Calculated properties

K₂Pb₂Ge₂O₇ [P3̄, #147] / the Bethe-Salpeter equation for an X-ray absorption spectrum (on r2SCAN's bands) (remark: at one of O's 2 sites) / Bethe–Salpeter O 1s photoabsorption cross section at the lowest-energy peak 1.57 Mb
delafossite silver indium oxide / the Bethe-Salpeter equation for an X-ray absorption spectrum (on r2SCAN's bands) / Bethe–Salpeter O 1s photoabsorption cross section at the lowest-energy peak 1.20 Mb
fluorite hafnium(IV) oxide / the Bethe-Salpeter equation for an X-ray absorption spectrum (on r2SCAN's bands) / Bethe–Salpeter O 1s photoabsorption cross section at the lowest-energy peak 1.69 Mb
Ba₄CaCu₂O₆(CO₃) [Amm2, #38] / the Bethe-Salpeter equation for an X-ray absorption spectrum (on r2SCAN's bands) / Bethe–Salpeter O 1s photoabsorption cross section at the lowest-energy peak 1.58 Mb
3R-CuRhO₂ / the Bethe-Salpeter equation for an X-ray absorption spectrum (on r2SCAN's bands) / Bethe–Salpeter O 1s photoabsorption cross section at the lowest-energy peak 3.43 Mb
hexagonal InGaO₃ / the Bethe-Salpeter equation for an X-ray absorption spectrum (on r2SCAN's bands) / Bethe–Salpeter O 1s photoabsorption cross section at the lowest-energy peak 2.20 Mb
Na4SnO4 [P-1] / the Bethe-Salpeter equation for an X-ray absorption spectrum (on r2SCAN's bands) (remark: at one of O's 4 sites) / Bethe–Salpeter O 1s photoabsorption cross section at the lowest-energy peak 1.14 Mb
Zn₃Sb₂O₈ [P2₁/c, #14] / the Bethe-Salpeter equation for an X-ray absorption spectrum (on r2SCAN's bands) (remark: at one of O's 8 sites) / Bethe–Salpeter O 1s photoabsorption cross section at the lowest-energy peak 1.70 Mb
aluminate sodalite Ca₄Al₆O₁₂S / the Bethe-Salpeter equation for an X-ray absorption spectrum (on r2SCAN's bands) / Bethe–Salpeter O 1s photoabsorption cross section at the lowest-energy peak 1.77 Mb
BaCdO₂ [Pnma, #62] / the Bethe-Salpeter equation for an X-ray absorption spectrum (on r2SCAN's bands) (remark: at one of O's 2 sites) / Bethe–Salpeter O 1s photoabsorption cross section at the lowest-energy peak 1.33 Mb
zircon-type yttrium vanadate / the Bethe-Salpeter equation for an X-ray absorption spectrum (on r2SCAN's bands) / Bethe–Salpeter O 1s photoabsorption cross section at the lowest-energy peak 2.03 Mb
SnGeO₄ [I4₁md, #109] / the Bethe-Salpeter equation for an X-ray absorption spectrum (on r2SCAN's bands) (remark: at one of O's 2 sites) / Bethe–Salpeter O 1s photoabsorption cross section at the lowest-energy peak 1.88 Mb
cubic thorium(IV) oxide / the Bethe-Salpeter equation for an X-ray absorption spectrum (on r2SCAN's bands) / Bethe–Salpeter O 1s photoabsorption cross section at the lowest-energy peak 1.57 Mb
LiCuO [I4/mmm, #139] / the Bethe-Salpeter equation for an X-ray absorption spectrum (on r2SCAN's bands) / Bethe–Salpeter O 1s photoabsorption cross section at the lowest-energy peak 2.17 Mb
delafossite LaCuO₂ [R3̄m, #166] / the Bethe-Salpeter equation for an X-ray absorption spectrum (on r2SCAN's bands) / Bethe–Salpeter O 1s photoabsorption cross section at the lowest-energy peak 2.21 Mb
α-bismuth sesquioxide [P2₁/c, #14], element: O, site: O2 / the Bethe-Salpeter equation for an X-ray absorption spectrum (on r2SCAN's bands) (remark: at one of O's 3 sites) / Bethe–Salpeter O 1s photoabsorption cross section at the lowest-energy peak 2.00 Mb
Ba₃Ga₄O₉ [P1̄, #2] / the Bethe-Salpeter equation for an X-ray absorption spectrum (on r2SCAN's bands) (remark: at one of O's 9 sites) / Bethe–Salpeter O 1s photoabsorption cross section at the lowest-energy peak 1.47 Mb
Lu4Al2O9 [P21/c] / the Bethe-Salpeter equation for an X-ray absorption spectrum (on r2SCAN's bands) (remark: at one of O's 9 sites) / Bethe–Salpeter O 1s photoabsorption cross section at the lowest-energy peak 1.66 Mb
Y6WO12 [R-3] / the Bethe-Salpeter equation for an X-ray absorption spectrum (on r2SCAN's bands) (remark: at one of O's 2 sites) / Bethe–Salpeter O 1s photoabsorption cross section at the lowest-energy peak 1.90 Mb
Sc2MoO6 [P42/mnm] / the Bethe-Salpeter equation for an X-ray absorption spectrum (on r2SCAN's bands) / Bethe–Salpeter O 1s photoabsorption cross section at the lowest-energy peak 1.72 Mb
Sr₃Ge₂O₇ [I4/mmm, #139], element: O, site: O1 / the Bethe-Salpeter equation for an X-ray absorption spectrum (on r2SCAN's bands) (remark: at one of O's 3 sites) / Bethe–Salpeter O 1s photoabsorption cross section at the lowest-energy peak 1.61 Mb
disilver dimolybdate [P1̄, #2] / the Bethe-Salpeter equation for an X-ray absorption spectrum (on r2SCAN's bands) (remark: at one of O's 7 sites) / Bethe–Salpeter O 1s photoabsorption cross section at the lowest-energy peak 2.02 Mb
La₂Si₃O₉ [P1̄, #2], element: O / the Bethe-Salpeter equation for an X-ray absorption spectrum (on r2SCAN's bands) (remark: at one of O's 9 sites) / Bethe–Salpeter O 1s photoabsorption cross section at the lowest-energy peak 0.57 Mb
BiZrO₄ [P1̄, #2] / the Bethe-Salpeter equation for an X-ray absorption spectrum (on r2SCAN's bands) (remark: at one of O's 8 sites) / Bethe–Salpeter O 1s photoabsorption cross section at the lowest-energy peak 1.40 Mb
keatite (silicon(IV) oxide) / the Bethe-Salpeter equation for an X-ray absorption spectrum (on r2SCAN's bands) (remark: at one of O's 3 sites) / Bethe–Salpeter O 1s photoabsorption cross section at the lowest-energy peak 2.65 Mb